We ran DFT (r2SCAN) on a single O atom inserted into amorphous W$_{36}$Si$_{14}$N$_{50}$ (in one cell, at the most stable site, with nearby atoms Si 1.63, W 2.02, W 2.21 Å away) (remark: a learned potential made the glass) and found that its QTAIM charge on O is -1.46 e, its approximate partial molar volume of oxygen (per atom) is 5.3 Å^3 and its maximum atomic displacement in the host (occurring for Si) is 0.37 Å.

We ran DFT (r2SCAN) on the antiphase boundary on (110) in CdSe (F-43m) (after sliding sideways from the ideal structure, repeated every 30 Å) (remark: not checked against measurements) and found that its theoretical band gap reduction is 0.939 eV, its ΔE$_v$ relative to the perfect crystal is 0.843 eV and its ΔE$_c$ relative to the perfect crystal (positive = higher in energy) is -0.096 eV.

When (001)-oriented polar orthorhombic Hf$_{0.5}$Zr$_{0.5}$O$_2$ (space group Pca2_1) between short-circuited titanium-terminated TiN(111) electrodes (8 cation planes thick, ordered alloy, rock-salt TiN strained to fit the film, abrupt single-domain model, polarization counted from cubic fluorite, with 1/6 O added for each outermost cation at its top interface, polarized toward the top interface) is calculated with LDA on r2SCAN+rVV10 geometries (remark: not checked against measurements; sensitive to spin), the out-of-plane internal field E$_{int}$ in the film (positive if parallel to the polarization) is 0.2 MV/cm.

When the reaction CH3* + H* → CH4(g) (recombinative desorption) at two bonded surface atoms (Sc-CH3 and N-H) on otherwise unpassivated GaN(10$\bar{1}$0) surface (1.32 nm² cell) is calculated with r2SCAN+rVV10 (remark: not checked against measurements), the reaction energy with products at infinite separation is 0.58 eV.

We ran DFT (r2SCAN) on interstitial H near the interface of amorphous HfO2 on amorphous InGa3Zn2O8 (6.3 Å into the amorphous InGa3Zn2O8 from interface 1, bonded to 1 O at charge +1, bonded to 1 Ga + 1 Zn at charge -1, Fermi level at the VBM of amorphous InGa3Zn2O8, against H2 molecules) (remark: one site in one model; includes a wider rearrangement of the stack; not converged with the cell's size; not checked against measurements) and found that its E$_f$ (q = +1) is -2.66 eV.

We ran DFT (LDA) on ZrO$_2$ with the monoclinic P21/c crystal structure (clamped to the polar phase's (011) plane at 0% biaxial strain, in its own lowest orientation) (remark: not checked against measurements) and found that its mean static k value at fixed strain is 23.6, its static permittivity normal to the film (at fixed strain, with its long axis at about 45° to the film's normal, its twofold axis in the film's plane and the normal within its acute angle) is 20.7, its one third of the trace of the optical dielectric tensor is 5.30, its minimum principal value of the static relative permittivity tensor at fixed strain is 17.4, its second-largest principal static permittivity at constant strain is 25.0 and its largest eigenvalue of the static dielectric tensor at fixed strain is 28.3.

We ran r2SCAN with semicore states on an O atom (bonded to 1 In and 2 Ga at 1.80 to 2.09 Å) in amorphous In-Ga-Zn oxide (In:Ga:Zn = 1:2:1) (defect-free, quenched sample 4) (remark: such values missed their lab check; a learned potential made the glass) and found that its ¹⁷O quadrupolar coupling constant C_Q is 6.67 MHz.

When Ca-doped polar orthorhombic HfO$_2$ (Pca2₁) with Ca on 3.12% of cation sites and charge-compensating vacancies on 1.56% of O sites ((111) film at -1% biaxial strain, one quasi-random Hf31CaO63 cell, uniform polarization reversal through the tetragonal structure) is calculated with r2SCAN+rVV10, the volume per cation at the transition state is 33.04 Å^3 and the theoretical energy gap (at the transition state) is 4.43 eV.

We ran DFT (r2SCAN) on an O atom (bonded to 2 Ga and 2 Zn; 2.72 Å from the defect) at an O vacancy holding one H (charge +1; as H on metal; the missing O was bonded to 2 Ga and 1 Zn; nearest metals Zn at 1.9 Å, Ga at 1.9 Å, Ga at 1.9 Å, Ga at 3.2 Å and Ga at 3.4 Å) in amorphous phase of In-Ga-Zn-O with 1:1:4 cation stoichiometry (remark: such values missed their lab check; a learned potential made the glass) and found that its ¹⁷O quadrupolar coupling constant C_Q is 3.95 MHz and its η$_Q$ is 0.13.

We ran DFT (r2SCAN) on manganese at the Σ13 (320)[001] symmetric tilt boundary of face-centered cubic Cu (substituting for Cu 3.4 Å from the boundary plane, one solute atom per 0.69 nm²) (remark: this method missed its lab check) and found that its segregation energy relative to a substitutional site in bulk Cu (negative = favorable segregation) is 0.07 eV.

When a surface Ru atom (bonded to 9 Ru, and to O of the adsorbate; level with the adsorbate-free surface's top heavy atom) beside intact adsorbed BuOH on bare Ru(0001) (coverage 0.99 per nm²) is calculated with PBEsol ΔSCF on r2SCAN+rVV10 geometries (remark: its lab check passed, but had no case like this), the Fermi-referenced Ru 3d5/2 XPS binding energy calibrated to a single measured peak is 279.85 eV and the Ru 3d5/2 chemical shift referenced to the substrate's own Ru 3d5/2 line is -0.14 eV.

When an O atom (bonded to 1 In, 1 Ga and 1 Zn; 3.57 Å from the defect) at interstitial H (charge -1; as a hydroxyl; nearest metals Ga at 2.3 Å, Ga at 2.5 Å, Zn at 2.8 Å, In at 2.9 Å and In at 3.0 Å) in amorphous InGaZnO4 is calculated with DFT (r2SCAN) (remark: not checked against measurements; a learned potential made the glass; it may ionize in a larger cell; metals trap two of the electrons, and in HSE06 such forms are almost never as stable as charge +1; includes a lasting rearrangement of the glass; without the cell's charged background, about 0.2 eV higher per unit of positive charge; with the core hole its sign may differ), the initial-state ΔBE(O 1s) vs. the O mean in the defect-free film is -0.28 eV and the O 1s binding energy shift in the initial-state approximation, relative to the same atom without the defect is -0.01 eV.